cubic CaMnCr₄Se₈ [F4̄3m], under uniaxial strain of +1% in the [111] direction
functional: DFT-r2SCAN
lowest q = 0 optical phonon frequency ν_opt (minus sign if imaginary): 81.84 1/cm

InAl2NP2 [Imm2]
functional: PET-OMat-S (machine-learned potential)
lowest q = 0 optical phonon frequency ν_opt (minus sign if imaginary): 117.4 1/cm

trigonal RbPbIrH₆ [P3m1]
functional: DFT-PBEsol
lowest q = 0 optical phonon frequency ν_opt (minus sign if imaginary): 56.95 1/cm
⟨ε_∞⟩: 5.405
polarization-averaged long-wavelength refractive index: 2.325
birefringence n_∥ − n_⊥ relative to the optic axis: -0.568

trigonal InGa₂Al₃N₆ [P3m1]
functional: DFT-r2SCAN
lowest q = 0 optical phonon frequency ν_opt (minus sign if imaginary): 70.51 1/cm
lattice thermal conductivity (κ_xx + κ_yy + κ_zz)/3 at 300 K: 99.14 W m⁻¹ K⁻¹
basal-plane (⊥ c) lattice thermal conductivity at T = 300 K: 126.1 W m⁻¹ K⁻¹
isotropic average of the lattice thermal conductivity tensor at 300 K in the absence of isotopic disorder: 102.8 W m⁻¹ K⁻¹